Compound & Space group & System & Theory & Remark & Result \\
\hline
polar Pca2₁ HfO2 with cation-site fractions of 3.12% Mg and 6.25% Ta & - & 0 GPa, Hf29Ta2MgO64 quasirandom supercell, single configuration, single domain, 1-axis on the long axis, 3-axis on the polarization vector as defined from cubic fluorite & hybrid DFT (HSE06) & not checked against measurements & piezoelectric constant e33 -1.33 C/m²; piezoelectric constant e31 -2.08 C/m²; piezoelectric constant e32 -1.45 C/m²; piezoelectric constant e15 -0.35 C/m²; piezoelectric constant e24 0.53 C/m² \\
bare Cu(100) substrate & - & ordered monolayer of the amine C10H6F17N (R-NH2 → RNH2*, R = 1H,1H,2H,2H-perfluorodecyl), packing density 2.25 molecules/nm², 1 per supercell & rev-vdW-DF2 & this kind of calculation missed its lab check; such tilts were far too large & tilt of the tails from the surface normal 59 degrees \\
hawleyite (CdS) & - & Pt at an interstitial site & DD-RSH-CAM & - & distance from the Pt atom to its nearest neighbour, S (charge +2) 2.45 Å; distance from the Pt atom to its nearest neighbour, S (charge +1) 2.22 Å; distance from the Pt atom to its nearest neighbour, S (charge 0) 2.28 Å \\
silicon dangling bond with back bonds to two oxygen atoms and one silicon atom near the interface of SiO2 with Si0.75Ge0.25(110) strained to match the silicon lattice & - & 1.4 Å into the amorphous SiO2 from interface 1, total charge 0, reaction: Si-F + H2O → Si-OH + HF & r2SCAN+rVV10 & one path at one site in one model; an end point may not be fully relaxed; more than one step, with one saddle converged; not checked against measurements & energy of the transition state relative to the neutral passivated site alone and H2O in the gas 0.88 eV \\
GaAs & F-43m & gold on the gallium sublattice at the Ga core of a vacancy-type Frank partial, (111) stacking fault bounded by a 1/3⟨111⟩ partial running along ⟨110⟩, minimum-energy core found, linear defect density 1 per 16.0 Å & DFT (r2SCAN) & this method missed its lab check in Si & binding energy to the dislocation (positive if they attract, Fermi level at mid-gap, charge 0 at the core and -1 in the bulk) 1.73 eV; binding energy to the dislocation (positive if they attract, charge 0) 1.94 eV; binding energy to the dislocation (positive if they attract, charge -1) 1.42 eV; binding energy to the dislocation (positive if they attract, charge -2) 1.26 eV \\
zinc-blende SiGe & F-43m & Mn incorporated on the Si sublattice, an ordered alloy, charge +1, spin 1, about Td symmetry, nucleus: Si with 4 Ge at 2.39 to 2.41 Å, 3.94 Å from the atom with the most spin, mean of 12 alike & PBEsol on HSE06 geometries & may be spin-contaminated; the isotropic part lacks core polarization & isotropic ²⁹Si hyperfine coupling a -7.02 MHz; axial ²⁹Si hyperfine coupling b (A∥ = a + 2b) 0.33 MHz \\
4H-SiC & P63mc & Ag on Si's site, 4H polytype, charge -1, spin 1, on the hexagonal site of Si, about C3v symmetry, nucleus: Si with 4 C at 1.81 to 1.90 Å, 3.31 Å from the atom with the most spin, mean of 3 alike & r2SCAN on HSE06 geometries & the isotropic part lacks core polarization & isotropic ²⁹Si hyperfine coupling a -4.69 MHz; axial ²⁹Si hyperfine coupling b (A∥ = a + 2b) -0.48 MHz \\
gaseous As(NHMe)3⁺ & - & doublet, cation of: tris(methylamino)arsine & ωB97X-D3(BJ) & - & Hirshfeld charge on the As atom 0.54 e; Hirshfeld charge on each methylamido ligand 0.16 e; Hirshfeld spin population on the As atom 0.33; Hirshfeld spin population on each methylamido ligand 0.22 \\
tetragonal GeO2 & - & Mn incorporated on the Ge sublattice, charge -1, spin 2, about D2h symmetry, nucleus: O with 2 Ge at 1.81 Å and 1 Mn at 2.04 Å, 2.04 Å from the atom with the most spin, mean of 2 alike & hybrid DFT (HSE06) & - & principal ¹⁷O hyperfine value (smallest in size) -19.3 MHz; principal ¹⁷O hyperfine value (middle in size) -20.6 MHz; principal ¹⁷O hyperfine value (largest in size) -26.1 MHz; core-polarization part of the isotropic ¹⁷O hyperfine coupling 1.32 MHz \\
nitrogen substituting for oxygen near the interface of amorphous HfO2 on amorphous InGa3Zn2O8 & - & distance to interface 1 = 1.1 Å, in a-HfO2, Hf coordination number 3 & hybrid DFT (HSE06) & one site in one model; includes a wider rearrangement of the stack; not converged with the cell's size; this method missed its lab check & vertical level above valence band of amorphous InGa3Zn2O8 (charge +5 to +4) 3.58 eV; relaxation energy after the vertical transition (charge +5 to +4) 1.47 eV; vertical level above valence band of amorphous InGa3Zn2O8 (charge +4 to +5) 0.78 eV; relaxation energy after the vertical transition (charge +4 to +5) 1.32 eV; mass-weighted displacement ΔQ between the charge states (+5/+4) 4.0 amu^½ Å \\
hydroxylated monoclinic ZrO2(-111) surface (4.5 bridging OH/nm²) & - & surface Zr atom (bonded to 6 O; 1.9 Å below the adsorbate-free surface's top heavy atom) beside the adsorbed product of the step O-H* + (O)2Zr(NMe2)2* → (O)3Zr(NMe2)* + HNMe2 (earlier: Zr(NMe2)4 binds at O-H and loses NMe2 as HNMe2, then the grafted group loses NMe2 as HNMe2 to another O-H), areal coverage of 0.75 per square nanometer & r2SCAN ΔSCF on r2SCAN+rVV10 geometries & its lab check passed, but had no case like this; the product may have lower forms; less sure for a transition metal in a compound & core-level Zr 3d5/2 binding-energy shift (relative to the substrate's own line) -0.06 eV; initial-state part of the Zr 3d5/2 shift (relative to the substrate's own line) -0.17 eV; final-state (screening) part of the Zr 3d5/2 shift (relative to the substrate's own line) 0.11 eV \\
otherwise H-covered Si(110) & - & band of the Si-H stretch of SiH2 bonded to Cl and Ge (the higher in wavenumber of 2 such; one mode per cell) at the reacting site after the step SiH2Cl2(g) → SiH2Cl* + Cl* (at two bonded surface atoms (bare Si and bare Ge)), 1.3 nm² cell & r2SCAN+rVV10 & the product may have lower forms & mean length of the stretching bonds 1.476 Å; Cartesian force constant between the bond's two atoms (along the bond) 17.4 eV/Å² \\
vacancy-containing Hf0.5Zr0.5O2, antipolar o-phase (Pbca), 1.56% of O lattice sites unoccupied without compensation & - & lattice-matched to the polar phase's (111) plane under -2% biaxial strain, own minimum-energy orientation, cation disorder from a single Hf16Zr16O63 SQS & r2SCAN+rVV10 & - & volume per cation site 32.50 Å³; mean in-plane stress (positive if tensile) -8.0 GPa \\
NbAl3 & I4/mmm & Pt diffusion via vacancies, substituting for Al, as a complex with a vacant Al site & RPBE on r2SCAN geometries & not checked against measurements; activation energies built on it missed their lab check & migration barrier (in all three dimensions) 2.00 eV; top of the highest hop in which the guest moves (above the lowest guest-vacancy pair) 2.00 eV \\
monoclinic HfO2 & - & N-Ti pair (N_O–Ti_Hf), charge state +3, at the O site coordinated by 3 Hf at 2.04–2.14 Å & DFT (r2SCAN) & such values missed their lab check, which had only other elements & initial-state Hf 4f binding-energy shift from the perfect crystal (one atom 2.9 Å from the defect's centre) 0.69 eV; initial-state Hf 4f binding-energy shift from the perfect crystal (one atom 3.0 Å from the defect's centre) 0.71 eV; initial-state Hf 4f binding-energy shift from the perfect crystal (one atom 3.3 Å from the defect's centre) 0.91 eV \\
reconstructed adsorbate-free β-Si3N4(0001) & - & one impact of a neutral 25 eV Br atom, normal impact, 0.1 Å off the highest Si site, straight-line path 0.10 Å from an Si 0.6 Å beneath the top and 1.66 Å from an N at the top, slab temperature 0 K, depth zero at the host's top atom, positive beneath and negative above it & r2SCAN molecular dynamics & one trajectory, not a mean & kinetic energy of the slab (at 1.2 fs) 0.00 eV; kinetic energy of the slab (at 9.2 fs) 0.01 eV; kinetic energy of the slab (at 17.2 fs) 0.06 eV; kinetic energy of the slab (at 25.3 fs) 0.23 eV; kinetic energy of the slab (at 32.4 fs) 3.81 eV; kinetic energy of the slab (at 36.4 fs) 10.58 eV \\